Simulation summary

1. reaction of H₂O with Si(GeH₃)₃(SiH₂OH) in water to give SiH₂(OH)₂ and SiH(GeH₃)₃, 1 molar in pure water, molecules treated as undissociated, explicit solvent omitted: ωB97M-V/C-PCM//B3LYP-D4 (remark: checked against only a few measurements) Gibbs energy of reaction at 25 °C -108.3 kJ/mol